First-principles data

Sr3Au2Mg2P4 (space group P-3m1, no. 164) by HSE06 -> C44 38.95 GPa, ν_H 0.228, longitudinal sound velocity v_l (polycrystalline) 4.745 km s⁻¹, transverse wave speed c_T in a polycrystalline solid 2.817 km s⁻¹, θ_D^el 325.8 K
Ti2NbMoN4 (space group P-6m2) by PET-OMAD-S (machine-learned potential) -> C44 167.5 GPa, ν_H 0.251, longitudinal sound velocity v_l (polycrystalline) 8.569 km s⁻¹, transverse wave speed c_T in a polycrystalline solid 4.939 km s⁻¹, θ_D^el 761.3 K
In2Al3As4Bi (space group R3m) by PET-OMAD-S (machine-learned potential) -> C44 22.95 GPa, ν_H 0.298, longitudinal sound velocity v_l (polycrystalline) 4.164 km s⁻¹, transverse wave speed c_T in a polycrystalline solid 2.234 km s⁻¹, θ_D^el 248.7 K
AgCuSn (space group P-6m2, no. 187) by HSE06 -> C44 -6.43 GPa
BSiPN4 (space group R3, no. 146) by PET-OMat-S (machine-learned potential) -> C44 43.96 GPa, ν_H 0.301, longitudinal sound velocity v_l (polycrystalline) 11.51 km s⁻¹, transverse wave speed c_T in a polycrystalline solid 6.143 km s⁻¹, θ_D^el 893.8 K
MgScCu2 (space group P4/mmm, no. 123) by PET-OMat-S (machine-learned potential) -> C44 44.82 GPa, ν_H 0.289, longitudinal sound velocity v_l (polycrystalline) 4.908 km s⁻¹, transverse wave speed c_T in a polycrystalline solid 2.675 km s⁻¹, θ_D^el 348.4 K
CaZn3O4 (space group R-3m, no. 166) by MACE-MPA-0+D3(BJ) (machine-learned potential) -> C44 55.02 GPa, ν_H 0.346, longitudinal sound velocity v_l (polycrystalline) 6.356 km s⁻¹, transverse wave speed c_T in a polycrystalline solid 3.084 km s⁻¹, θ_D^el 466.4 K
Cd3SnTe4 (space group I-42m, no. 121) by PET-OMat-S (machine-learned potential) (remark: doubtful: the cell is unstable against strain in DFT) -> C44 6.17 GPa, ν_H 0.404, longitudinal sound velocity v_l (polycrystalline) 2.813 km s⁻¹, transverse wave speed c_T in a polycrystalline solid 1.130 km s⁻¹, θ_D^el 112.3 K
In5P3As2 (space group I-4m2) by PET-OMAD-S (machine-learned potential) -> C44 38.60 GPa, ν_H 0.295, Vickers hardness (empirical model) 4.328 GPa, longitudinal sound velocity v_l (polycrystalline) 4.392 km s⁻¹, transverse wave speed c_T in a polycrystalline solid 2.366 km s⁻¹, θ_D^el 263.8 K
Na6OPo2 (space group P-3m1, no. 164) by PET-MAD-S 1.6 (machine-learned potential) -> C44 15.61 GPa, ν_H 0.239, longitudinal sound velocity v_l (polycrystalline) 3.127 km s⁻¹, transverse wave speed c_T in a polycrystalline solid 1.831 km s⁻¹, θ_D^el 207.8 K
NiSc2SiO6 (space group R-3) by PBEsol -> C44 73.94 GPa, ω_max(Γ) of the simulation cell 741.5 cm^-1, maximum spin magnetic moment on a single atom 1.566 μB, ν_H 0.301, longitudinal sound velocity v_l (polycrystalline) 7.571 km s⁻¹, transverse wave speed c_T in a polycrystalline solid 4.041 km s⁻¹
YZr3 (space group P-6m2, no. 187) by PET-OMat-S (machine-learned potential) -> C44 35.60 GPa, ν_H 0.273, longitudinal sound velocity v_l (polycrystalline) 4.607 km s⁻¹, transverse wave speed c_T in a polycrystalline solid 2.576 km s⁻¹, θ_D^el 291.1 K
NaPbTlBr6 (space group P312, no. 149) by SevenNet-l3i5+D3(BJ) (machine-learned potential) -> C44 6.62 GPa, ν_H 0.366, longitudinal sound velocity v_l (polycrystalline) 2.396 km s⁻¹, transverse wave speed c_T in a polycrystalline solid 1.102 km s⁻¹, θ_D^el 115.4 K
Ga7P3As3Sb (space group R3m) by PBEsol -> C44 38.17 GPa, ν_H 0.252, Vickers hardness (empirical model) 6.347 GPa, longitudinal sound velocity v_l (polycrystalline) 5.070 km s⁻¹, transverse wave speed c_T in a polycrystalline solid 2.921 km s⁻¹, θ_D^el 342.9 K
Sc2Ru3Pt (space group R-3m) by SevenNet-0 (machine-learned potential) -> C44 32.26 GPa, ν_H 0.418, longitudinal sound velocity v_l (polycrystalline) 4.862 km s⁻¹, transverse wave speed c_T in a polycrystalline solid 1.823 km s⁻¹, θ_D^el 240.2 K
Mg2YZn4 (space group I4/mmm, no. 139) by PET-OMAD-S (machine-learned potential) -> C44 22.65 GPa, ν_H 0.281, longitudinal sound velocity v_l (polycrystalline) 4.408 km s⁻¹, transverse wave speed c_T in a polycrystalline solid 2.433 km s⁻¹, θ_D^el 309.2 K